Computed values

## antipolar Pbca Hf0.5Zr0.5O2 (001) slab in vacuum (6 cation layers), indexed on a 10.0 × 5.2 × 5.1 Å cell, Hf and Zr in alternate planes, bare, doped with 2 La for Hf and 1 O vacancy per 53 Å² cell, dopants in the outermost cation layer
r2SCAN on r2SCAN+rVV10 geometries results
remark: the same calculation in r2SCAN+rVV10 missed its lab check; the doped film is only metastable with the dopants in the middle
segregation energy from the film's middle (negative if favorable): -1.348 eV per La

## Pca2_1 ZrO2 (111) slab in vacuum (6 cation layers), polar axis c, with 1 × (OH⁻ added on the positive face and H⁺ added on the negative face), doped with 1 La for Zr and 1 interstitial H per 46 Å² cell, dopants in the outermost cation layer at the polarization's negative face
r2SCAN on r2SCAN+rVV10 geometries results
remark: the same calculation in r2SCAN+rVV10 missed its lab check
segregation energy from the film's middle (negative if favorable): -2.069 eV per La

## a free-standing (110) film of 6 cation layers cut from rutile (P42/mnm) GeO2, 2×1 cell, bare, doped with 2 La for Ge and 1 O vacancy per 36 Å² cell, dopants in the second cation layer
one-shot HSE06 on r2SCAN+rVV10 orbitals and geometries results
remark: the same calculation in r2SCAN+rVV10 missed its lab check
segregation energy from the film's middle (negative if favorable): -0.168 eV per La